DFT results

La$_{3}$RhNTe (P2$_{1}$/m, #11)
functional: r²SCAN+rVV10
electrons per atom (filled shells, N 2p): 3.8
band centre from the Fermi level (filled shells, N 2p): -2.57 eV
electrons per atom (filled shells, Te 5s): 1.7
band centre from the Fermi level (filled shells, Te 5s): -11.46 eV
electrons per atom (filled shells, Te 5p): 4.6
band centre from the Fermi level (filled shells, Te 5p): -3.16 eV

CaCo$_{5}$Zn$_{7}$ (Imm2, #44)
functional: r2SCAN meta-GGA
site moments (Ca): -0.06 μB

IrSbTe (P213), 121Sb Mössbauer spectrum
functional: r2SCAN meta-GGA
isomer shift against InSb (Sb): 0.22 mm/s
quadrupole coupling (Sb): -13.61 mm/s
field gradient Vzz (Sb): 31.0 ×10²¹ V/m²
field gradient's asymmetry (Sb): 0.00

ZrNi (Pmma, #51)
functional: r2SCAN meta-GGA
interband ε2 (0.5 eV): 40
interband ε2 (0.75 eV): 29
interband ε2 (1 eV): 33
interband ε2 (1.25 eV): 28
interband ε2 (1.5 eV): 23
interband ε2 (2 eV): 20